Computed values

| Formula | Symmetry | Case | Functional | Result |
|---|---|---|---|---|
| trigonal GeSi3 | P3m1, trigonal | biaxially strained by -3% in the (0001) plane | DFT (PBE) | E_strain 26.03 meV atom⁻¹; direction-averaged in-plane stress σ_ip (positive for tension) -6.831 GPa |
| Ga7Te10 | R32 | +1% biaxial strain in the (0001) plane | PET-MAD-S 1.6 (machine-learned potential) | E_strain 0.690 meV atom⁻¹; direction-averaged in-plane stress σ_ip (positive for tension) 0.327 GPa |
| In2Ga2SSe3 | P3m1 | +1.5% uniaxial strain along [1-100], other dimensions held | PBE+D3(BJ) | E_strain 1.362 meV atom⁻¹; uniaxial stress (+ tensile, − compressive) 1.104 GPa |
| monoclinic Ga2PAs | Cm, monoclinic | uniaxial strain ε = -0.8% along [001] | GFN1-xTB (tight binding) | E_strain 0.345 meV atom⁻¹; uniaxial stress (+ tensile, − compressive) -0.593 GPa |
| trigonal Ga2AlP3 | P3m1, trigonal | biaxially strained by -1% in the (11-20) plane | DFT (PBE) | E_strain 2.393 meV atom⁻¹; direction-averaged in-plane stress σ_ip (positive for tension) -1.763 GPa |
| orthorhombic Pb3HfNb2O9 | Cmmm, orthorhombic | biaxially strained by +2.4% in the (001) plane | SevenNet-0 (machine-learned potential) | E_strain 15.10 meV atom⁻¹; direction-averaged in-plane stress σ_ip (positive for tension) 6.749 GPa |
| zinc-blende cadmium sulphide | - | uniaxial strain ε = +1.5% along [001] | PW91 | E_strain 0.500 meV atom⁻¹; uniaxial stress (+ tensile, − compressive) 0.467 GPa |
| Zn2PBr | - | two-dimensional (2D) nanosheet, +1.5% uniaxial strain along the shortest lattice vector, other dimensions fixed | PBEsol+D3 | E_strain 1.693 meV atom⁻¹; uniaxial stress (tension positive) 1.049 N/m |
| 2H-tungsten diselenide | - | biaxially strained by +3.6% in the (0001) plane | PBE+D3(BJ) | E_strain 34.44 meV atom⁻¹; direction-averaged in-plane stress σ_ip (positive for tension) 7.346 GPa |
| tetragonal barium iron niobate (Ba2FeNbO6) | P4/mmm, tetragonal | shear strain of +2.4% between the [100] and [001] directions | SevenNet-l3i5 (machine-learned potential) | E_strain 2.146 meV atom⁻¹; τ_shear 2.048 GPa |
| hexagonal LaCrGe3 | P63/mmc, hexagonal | ε_biax = +3% in the (11-20) plane, all other strains zero | PET-OMat-S (machine-learned potential) | E_strain 19.27 meV atom⁻¹; direction-averaged in-plane stress σ_ip (positive for tension) 4.904 GPa |
| CdHg2SeTe2 | P3m1 | +5.4% shear strain between [1-100] and [11-20] | Stillinger-Weber (force field) | E_strain 5.499 meV atom⁻¹; τ_shear 1.009 GPa |
| orthorhombic SrHgPBr | Pmm2, orthorhombic | uniaxial strain ε = -1% along [010] | PBE+D3(BJ) | E_strain 0.423 meV atom⁻¹; uniaxial stress (+ tensile, − compressive) -0.461 GPa |
| BaSrHfZrO6 | P4/nmm | +3% shear strain between [001] and [110] | SevenNet-0 (machine-learned potential) | E_strain -3.779 meV atom⁻¹; τ_shear 2.323 GPa |
| orthorhombic W2MoO9 | Cmmm, orthorhombic | uniaxial [010] strain of +1.5%, laterally clamped | PET-OMat-S (machine-learned potential) | E_strain 3.614 meV atom⁻¹; uniaxial stress (+ tensile, − compressive) 4.985 GPa |
| monoclinic Mg3CdZn4O8 | Pm, monoclinic | shear strain of +1.5% between the [001] and [010] directions | SevenNet-0+D3(BJ) (machine-learned potential) | E_strain 0.323 meV atom⁻¹; τ_shear 0.551 GPa |